Calculated properties

Si2N2O in the amorphous state, reaction Si-O + H2S → Si-SH + H-O of one molecule with one Si-O bond, one typical bond, r = 1.64 Å, θ(Si–O–Si) = 133°, nearest neighbors of attacked Si: 1 O and 3 N, of leaving O: 2 Si by r2SCAN+rVV10 (remark: this method missed its lab check on reaction energies; a learned potential made the glass; the attacked bond doesn't fully break) → Gibbs free energy of reaction at 25 °C with each gas at 1 bar 3.09 eV, Gibbs free energy of reaction at 400 °C with each gas at 1 bar 3.76 eV, Gibbs free energy of reaction at 900 °C with each gas at 1 bar 4.61 eV
GeO2 in the amorphous state, reaction Ge-O + HBr → Ge-Br + H-O of one molecule with one Ge-O bond, at a typical Ge–O–Ge linkage of 135°, breaking bond 1.75 Å, target Ge bonded to 4 O, leaving O to 2 Ge by r2SCAN+rVV10 (remark: this method missed its lab check on reaction energies; a learned potential made the glass; the attacked bond doesn't fully break) → Gibbs free energy of reaction at 25 °C with each gas at 1 bar 0.78 eV, Gibbs free energy of reaction at 400 °C with each gas at 1 bar 1.35 eV, Gibbs free energy of reaction at 900 °C with each gas at 1 bar 2.07 eV
amorphous TiO2, reaction Ti-O + HCl → Ti-Cl + H-O of one molecule with one Ti-O bond, at one 1.92 Å bond picked as typical, with the attacked Ti bonded to 6 O, and the leaving O to 3 Ti at angles of 102° and 160° to the bond by r2SCAN+rVV10 (remark: this method missed its lab check on reaction energies; a learned potential made the glass; other bonds change too; the search is unsure in glasses with a metal; the molecule splits at another bond first; the attacked bond doesn't fully break) → Gibbs free energy of reaction at 25 °C with each gas at 1 bar 1.77 eV, Gibbs free energy of reaction at 400 °C with each gas at 1 bar 2.40 eV, Gibbs free energy of reaction at 900 °C with each gas at 1 bar 3.21 eV
amorphous Y2O3, reaction Y-O + HCl → Y-Cl + H-O of one molecule with one Y-O bond, at one 2.23 Å bond picked as typical, with the attacked Y bonded to 6 O, and the leaving O to 4 Y at angles of 104°, 110° and 115° to the bond by r2SCAN+rVV10 (remark: this method missed its lab check on reaction energies; a learned potential made the glass; other bonds change too; the search is unsure in glasses with a metal; the molecule falls apart with no barrier; the attacked bond doesn't fully break; counted from a lower form of the glass) → Gibbs free energy of reaction at 25 °C with each gas at 1 bar -0.02 eV, Gibbs free energy of reaction at 400 °C with each gas at 1 bar 0.58 eV, Gibbs free energy of reaction at 900 °C with each gas at 1 bar 1.34 eV
CaMgSi2O6 in the amorphous state, reaction Mg-O + HF → Mg-F + H-O of one molecule with one Mg-O bond, at one 1.91 Å bond picked for a low product, with the attacked Mg bonded to 5 O, and the leaving O to 1 Si, 1 Mg and 1 Ca at angles of 98° and 123° to the bond by r2SCAN+rVV10 (remark: this method missed its lab check on reaction energies; a learned potential made the glass; other bonds change too; the search is unsure in glasses with a metal; the molecule falls apart with no barrier; the attacked bond doesn't fully break) → Gibbs free energy of reaction at 25 °C with each gas at 1 bar -1.37 eV, Gibbs free energy of reaction at 400 °C with each gas at 1 bar -0.79 eV, Gibbs free energy of reaction at 900 °C with each gas at 1 bar -0.05 eV
low-k organosilicate glass (SiCOH) with a 1:3 CH3:Si ratio (Si30C10O55H30 supercell), reaction Si-CH3 + HBr → Si-Br + CH4 of one molecule with one Si-CH3 bond, attack at the Si of one SiO3C1 unit, 1.83 Å bond taken as typical, leaving C attached to 3 H and 1 Si at 110°, 110° and 112° to this bond by r2SCAN+rVV10 (remark: this method missed its lab check on reaction energies; the glass is a bond-switching model) → Gibbs energy of reaction Δ_rG (25 °C, by-product as a free gas, all partial pressures 1 bar) -0.82 eV, Gibbs energy of reaction Δ_rG (400 °C, by-product as a free gas, all partial pressures 1 bar) -0.77 eV, Gibbs energy of reaction Δ_rG (900 °C, by-product as a free gas, all partial pressures 1 bar) -0.69 eV
amorphous Si4O5N2, reaction Si-O + H2 → Si-H + H-O of one molecule with one Si-O bond, at one 1.69 Å bond picked for a low transition state, with the attacked Si bonded to 3 N and 1 O, and the leaving O to 2 Si at an angle of 94° to the bond by r2SCAN+rVV10 (remark: this method missed its lab check on reaction energies; a learned potential made the glass) → Gibbs free energy of reaction at 25 °C with each gas at 1 bar 0.49 eV, Gibbs free energy of reaction at 400 °C with each gas at 1 bar 0.95 eV, Gibbs free energy of reaction at 900 °C with each gas at 1 bar 1.57 eV
As2Se3 in the amorphous state, reaction As-As + HF → As-F + H-As of one molecule with one As-As bond, at one 2.57 Å bond picked for a low product, with the attacked As bonded to 2 Se and 1 As, and the leaving As to 2 Se and 1 As at angles of 97° and 98° to the bond by r2SCAN+rVV10 (remark: this method missed its lab check on reaction energies; a learned potential made the glass) → Gibbs free energy of reaction at 25 °C with each gas at 1 bar 0.33 eV, Gibbs free energy of reaction at 400 °C with each gas at 1 bar 0.87 eV, Gibbs free energy of reaction at 900 °C with each gas at 1 bar 1.55 eV